When monoclinic Sn3Cd3S4Se2 in C2/m, No. 12 is calculated with DFT (LDA) (remark: doubtful: the gap is so narrow that the bands may be crossed or inverted), the computed lowest direct band-gap energy E_dir is 0.473 eV.

When CaSrPBr in R3m is calculated with DFT-HSE06, the V/N is 29.8 Å^3/atom.

When monoclinic Zn6AgCuMg in Cm, No. 8 is calculated with DFT-PBEsol, the density of states within about 0.2 eV of the Fermi energy is 0.260 states/eV per atom.

When trigonal Rh3Mn2Ge in P-3m1, No. 164 (under 3 GPa pressure) is calculated with DFT-PBEsol, the a is 4.216 Å, the lattice constant c is 5.176 Å, the mass density is 10.24 g/cm3, the average nearest-neighbour interatomic distance is 2.575 Å, the minimum first-shell coordination distance d_min of Rh is 2.573 Å and the longest Rh bond length in the first coordination shell is 2.598 Å.

When monoclinic Lu4Te3S4 in C2/m, No. 12 is calculated with DFT-HSE06, the V/N is 26.4 Å^3/atom.

When Cd2Sn2STe3 in P4mm (on the lattice of Pb2Sn2STe3) is calculated with v2-sregTM (remark: doubtful), the 589 nm extinction coefficient is 2.330.

We ran DFT-PBEsol on tetragonal AgGdOTe in P4/nmm, No. 129 (remark: without LO-TO splitting) and found that its highest phonon wavenumber at q = 0 (without LO–TO splitting) is 442 1/cm.

When Ti2Cu3Ag3 in Pmm2 (+1.2% biaxial strain in the (001) plane) is calculated with EAM (force field), the V/N is 15.9 Å^3/atom.